Mn substituting Cu at the metastable Σ5 (310)[001] symmetrical tilt grain boundary of θ-CuAl2, solute on the Cu site 2.7 Å away from the interface plane, boundary area of 0.91 nm² per solute atom by r²SCAN (remark: not checked against measurements) → solute segregation energy, referenced to a substitutional site in bulk CuAl2 (negative values favour segregation) -0.17 eV
amorphous phase of InGaZnO4 (3 K/ps quench), Ga atom (bonded to 4 O at 1.82 to 1.93 Å), quenched structure 4, no defects by LAK on r2SCAN geometries (remark: such values missed their lab check; a learned potential made the glass; the sign means little, as η is near 1) → ⁷¹Ga QCC (C_Q) 11.3 MHz
gas-phase ion-pair formation e⁻ + YMe3 → YMe2⁺ + CH3⁻ + e⁻ by CCSD(T)//ωB97X-D3(BJ) (remark: not checked against measurements) → 0 K thermochemical limit for the reaction 8.55 eV
indium phosphide (InP), vacancy–H defect pair (v(In)–H(i)), charge -2, atom: P with 3 In at 2.52 to 2.53 Å, 2.2 Å from the defect by r2SCAN ΔSCF (remark: such values missed their lab check, which had only other elements; one k-point can split like atoms by about 0.3 eV) → P 2p core-electron binding energy shift (ΔCEBE) relative to the pristine lattice -1.02 eV, P 2p initial-state CLS vs. defect-free bulk -1.01 eV, core-hole screening component of the phosphorus 2p XPS chemical shift vs. the defect-free crystal -0.01 eV
clean W(110) surface, reaction Mo(CO)6 → Mo(CO)6* (between the inhibitors) at a full inhibitor layer of butyl(dimethylamino)dimethylsilane (bound by SiMe2(nBu)(NMe2) → SiC8H20N* + ½ H2; 2.0 per nm²), in-plane cell area 1.48 nm² by rev-vdW-DF2//r2SCAN+rVV10 (remark: not checked against measurements; the inhibitors move aside, over an unknown barrier; the top may be a constrained point on the way into the layer) → transition-state energy relative to the separated reactants 1.43 eV, energy barrier with respect to the adsorbed state 1.91 eV
hydroxylated α-Al2O3(0001) (15.3 bridging OH/nm²), band of the bend of OH bonded to two Al (the 4th highest in wavenumber of 4 such; one mode per cell) at the reacting site after the step O-H* + MoOCl4 → O-MoOCl3* + HCl, 1.4 nm² per periodic cell by r2SCAN+rVV10 (remark: such values missed their lab check in r2SCAN+rVV10; the product may have lower forms; less sure, as it couples to atoms that were held) → harmonic wavenumber 765 1/cm
gas-phase reaction GeH2(OMe2) → GeH2 + Me2O by a collision-limit estimate on CCSD(T)//PBE0-D3(BJ) (remark: not checked against measurements) → log10(k∞,max/s⁻¹) at 200 °C 9.3, log10(k∞,max/s⁻¹) at 300 °C 10.5, log10(k∞,max/s⁻¹) at 400 °C 11.4
the reaction Al(CH3)3* + MoBr4* → Al(CH3)3Br* + MoBr3* on Mo(110) by r2SCAN+rVV10//rev-vdW-DF2 (remark: the same calculation in rev-vdW-DF2 missed its lab check; close to its periodic image, so may depend on the cell's size; only an estimate, as no saddle converged; a reactant or product has no intact minimum) → activation barrier from reactants adsorbed at infinite separation 0.31 eV
amorphous oxide with a metal composition of In:Ga:Zn = 1:1:2, Zn atom (bonded to 4 O; 2.83 Å from the defect) at interstitial H (charge +1; as a hydroxyl; nearest metals Ga at 2.4 Å, Zn at 2.6 Å, Zn at 2.8 Å, Ga at 2.8 Å and In at 3.0 Å) by LAK on r2SCAN geometries (remark: such values missed their lab check; a learned potential made the glass) → C_Q(⁶⁷Zn) 20.0 MHz
gas-phase EI fragmentation pathway CHFBr2 + e⁻ → CHBr2 + F⁺ + 2e⁻ by CCSD(T)//ωB97X-D3(BJ) → 0 K thermochemical limit for the reaction 21.89 eV
gaseous Si(NMe2)2(OMe), name: bis(dimethylamido)(methoxo)silicon by ωB97X-D3(BJ) → Si Hirshfeld charge 0.34 e, lowest net charge (Hirshfeld) on an individual dimethylamide ligand -0.11 e, highest sum of Hirshfeld atomic charges within one dimethylamido ligand -0.08 e, Hirshfeld partial charge on the methoxido ligand -0.16 e, net Hirshfeld spin population at the Si site 0.66, minimum Hirshfeld-partitioned net spin population of an N(CH₃)₂ ligand 0.11
gas-phase reaction GeEt4 + H2O → GeEt3(OH) + C2H6 by ωB97M-V//PBE0-D3(BJ) (remark: not checked against measurements) → reaction enthalpy change, ΔH_rxn (298 K) -52.0 kJ/mol, Gibbs energy change on reaction at 298 K and 1 bar -60 kJ/mol, Gibbs energy change on reaction at 500 K and 1 bar -66 kJ/mol, Gibbs energy change on reaction at 700 K and 1 bar -71 kJ/mol
the reaction SiHN(C(CH3)(NCH3))(CH3)* → SiN(C(CH3)(NCH3))(CH3)* + H* on Si-terminated CoSi2(111) by harmonic transition-state theory on RPBE//rev-vdW-DF2 → base-10 logarithm of the forward reaction rate constant in s⁻¹ at 200 °C 3.1, base-10 logarithm of the forward reaction rate constant in s⁻¹ at 300 °C 4.9, base-10 logarithm of the forward reaction rate constant in s⁻¹ at 400 °C 6.2, log10 of the reverse rate constant in s⁻¹ at 300 °C, per site at unit coverages -2.1
HfF4(100) + 1 HfF4 unit, reaction Hf* + 4 F* + 2 CH4(g) → HfF2(CH3)2(g) + 2 HF(g) at the added Hf atom (originally bonded to 6 F), 1.52 nm² slab cell by HSE06-D3(BJ)//r2SCAN+rVV10 (remark: r2SCAN+rVV10 missed its lab check on which materials etch) → overall reaction energy per atom removed 6.14 eV
gaseous TiF4(NCMe), NCMe: acetonitrile by PBE0-D3(BJ) → electric dipole moment 8.17 D, HOMO level -10.75 eV, computed energy difference between the LUMO and the HOMO 8.64 eV, zero-point vibrational energy (ZPVE) 148.3 kJ/mol, standard molar entropy at 298 K 422 J/(mol K), harmonic frequency of the mode with the highest IR intensity 774 1/cm
gas-phase reaction Ru(PhEt)(C4H6) → Ru(PhEt) + butadiene, C4H6: butadiene, PhEt: ethylbenzene by CCSD(T)//PBE0-D3(BJ) (remark: not checked against measurements) → enthalpy of bond dissociation at 298 K 375.2 kJ/mol
amorphous oxide with a metal composition of In:Ga:Zn = 1:3:2, O atom (bonded to 1 In, 1 Ga and 2 Zn; 3.17 Å from the defect) at interstitial H (charge +1; as a hydroxyl; nearest metals Zn at 2.4 Å, In at 2.4 Å, Zn at 2.5 Å, Zn at 2.7 Å and Zn at 2.7 Å) by r²SCAN (remark: such values missed their lab check; a learned potential made the glass) → ¹⁷O quadrupolar coupling constant C_Q -3.84 MHz, EFG asymmetry parameter η 0.86
2H-tungsten disulfide, W-site Cr by HSE06 → r_min(Cr–S), charge state q = 0 2.32 Å, Cr off-site displacement, q = 0 0.01 Å, r_min(Cr–S), charge state q = -1 2.31 Å, Cr off-site displacement, q = -1 0.11 Å
first transition state in the aqueous cleavage of the Si-O bond of Si(OH)3-OSi(OH)3 (a cluster model of SiO2) by two HF, 3 further explicit waters, etchant at 1 mol/L, its parts already together, associative path; at this point: Si-F forms by ωB97M-V/SMD//B3LYP-D4 → Si–O(leaving group) Wiberg bond index 0.69, charge of the central Si in Knizia's intrinsic atomic orbital scheme 1.92 e, intrinsic atomic orbital (IAO) charge of the departing oxygen -1.02 e, Wiberg index for the partially formed Si-F bond 0.24
(210) surface of rock salt (Fm-3m) MgO, bare, lowest termination found by r2SCAN+rVV10 (remark: not checked against measurements) → surface energy 2.06 J/m²
model structure 2 for the GeO2-on-Ge(001) system, model's 2 Ge atoms bonded to three Ge and one H in the Ge in a stack by PBEsol on HSE06 geometries (remark: atoms' shifts narrowly missed their lab check; one small model of the interface) → mean initial-state Ge 2p BE shift vs. the mean line inside the Ge -0.15 eV, initial-state Ge 2p XPS shift (minimum, referenced to the average peak position inside the Ge) -0.31 eV, highest initial-state Ge 2p XPS chemical shift from the mean peak position inside the germanium 0.00 eV
Hf0.5Zr0.5O2 (polar orthorhombic Pca2₁) doped with Y on 6.25% of the cation sublattice and charge-balanced by vacancies on 1.56% of O sites, (111) film with εxx = εyy = +3% in the film plane, one quasirandom Hf15Zr15Y2O63 supercell, monodomain, index 1 for the long axis, index 3 for the polarization direction relative to fluorite by r2SCAN+rVV10 (remark: not checked against measurements) → clamped-film piezoelectric coefficient d33,f along the film normal 1.96 pm/V
an isolated pair of neutral Fe and Bi atoms, lowest electronic state found, relative to the separate atoms by scalar-relativistic LDA (remark: not checked against measurements; lacks spin-orbit coupling, which matters here) → potential energy of interaction with the atoms 1 Å apart 191.3 eV, potential energy of interaction with the atoms 1.1 Å apart 123.1 eV, potential energy of interaction with the atoms 1.2 Å apart 78.67 eV, potential energy of interaction with the atoms 1.3 Å apart 50.07 eV, potential energy of interaction with the atoms 1.4 Å apart 31.76 eV, potential energy of interaction with the atoms 1.5 Å apart 19.82 eV
heavily Al-doped 4H-SiC (P6_3mc) with 2.78% substitution on the C sublattice (1.3×10²¹ cm⁻³), ordered neutral k-site dopants, 4 Si neighbors, undoped-host lattice (r2SCAN), site sym. 3m, w/o SOC by r²SCAN (remark: not checked against measurements; another form is close in energy, and other methods may prefer it) → computed mean energy of the lowest majority-spin impurity band in the gap (above the valence band edge) 0.73 eV, computed bottom of the lowest majority-spin impurity band in the gap (above the valence band edge) 0.43 eV, computed top of the lowest majority-spin impurity band in the gap (above the valence band edge) 1.15 eV, occupancy of the lowest majority-spin impurity band in the band gap 100 %, share on Al of the lowest majority-spin impurity band in the gap 21 %, share on Al's neighbors of the lowest majority-spin impurity band in the gap 33 %